{"compound": "potassium fluoroselenite", "space_group": "P2₁/m, monoclinic", "method": "DFT-HSE06", "theoretical band gap [eV]": 4.78}